Calculated properties

Formula & Case & Method & Remark & Result \\
\hline
amorphous HfO₂ surface bearing 6.7 OH groups per nm² & reaction Hf(NMe2)4 → HfC8H24N4(H)* (in which the surface's O-H bond parts, with what it took from the surface in brackets; Hf(NMe2)4 = tetrakis(dimethylamido)hafnium) at a full inhibitor layer of pinacolborane (bound by HBpin + H* → BC6H12O2* + H2; 3.3 per nm²), cell footprint 1.19 nm², gas pressure set to 10 Pa & transition-state theory on r2SCAN+rVV10 & not checked against measurements; a higher saddle may lie on the way; one patch of a glass that a learned potential made; the product can fall back, so it assumes a further step that takes 1 s; with estimated vibrations & log10(r_net / s⁻¹) per site at 150 °C, competing reactions neglected -38.0; log10(r_net / s⁻¹) per site at 250 °C, competing reactions neglected -34.7; log10(r_net / s⁻¹) per site at 350 °C, competing reactions neglected -32.5 \\
clean TiN(100) surface & reaction SiMe2(nOct)(NMe2) → C12H28NSi* + H* (by C-H scission, on the surface's metal atoms; SiMe2(nOct)(NMe2) = (dimethylamino)dimethyl(octyl)silane), cell footprint 1.78 nm², gas pressure set to 10 Pa & transition-state theory on rev-vdW-DF2//r2SCAN+rVV10 & this method missed its lab check on sticking probabilities; assumes that the H is carried off; crowded by its periodic images; with estimated vibrations & log10(r_net / s⁻¹) per site at 150 °C, competing reactions neglected -6.8; log10(r_net / s⁻¹) per site at 250 °C, competing reactions neglected -6.0; log10(r_net / s⁻¹) per site at 350 °C, competing reactions neglected -5.7; log10(r_net / s⁻¹) per site at 450 °C, competing reactions neglected -5.5 \\
amorphous SiO₂ surface bearing 4.1 OH groups per nm² & reaction [C8H18O3P]* + Ru(tmm)(CO)3 → [C8H18O3P]Ru(tmm)(CO)2* + CO (Ru(tmm)(CO)3 = tricarbonyl(trimethylenemethane)ruthenium) at a full inhibitor layer of octylphosphonic acid (bound by OctPO3H2 + OH* → PC8H18O3* + H2O; 4.1 per nm²), cell footprint 1.45 nm², gas pressure set to 10 Pa & transition-state theory on rev-vdW-DF2//r2SCAN+rVV10 & not checked against measurements; from a constrained structure, not a true saddle; one patch of a glass that a learned potential made; the final products' energy is unknown; the slab has a lower form; with estimated vibrations & log10(r_net / s⁻¹) per site at 150 °C, competing reactions neglected -49.7; log10(r_net / s⁻¹) per site at 250 °C, competing reactions neglected -40.6; log10(r_net / s⁻¹) per site at 350 °C, competing reactions neglected -34.3 \\
clean W(110) & reaction MoO2Cl2 → MoO2Cl* + Cl* at a full inhibitor layer of aniline (bound by aniline → C6H6N* + ½ H2; 2.7 per nm²), less one molecule per cell,, cell footprint 1.48 nm², gas pressure set to 10 Pa & transition-state theory on rev-vdW-DF2//r2SCAN+rVV10 & not checked against measurements; the product can fall back, so it assumes a further step that takes 1 s; with estimated vibrations & log10(r_net / s⁻¹) per site at 250 °C, competing reactions neglected -2.5; log10(r_net / s⁻¹) per site at 400 °C, competing reactions neglected -1.9; log10(r_net / s⁻¹) per site at 550 °C, competing reactions neglected -1.6 \\